Sc2ZrN3 in Immm, partner: Ag(001), face: (0 1 0) / r²SCAN / adhesion work on the Ag(001) surface (r2SCAN meta-GGA): 0.81 J/m2 / wetting ratio with the silver (001) surface calculated using the r²SCAN meta-GGA: 0.40 / γ_int with Ag(001) (r2SCAN): 1.67 J/m2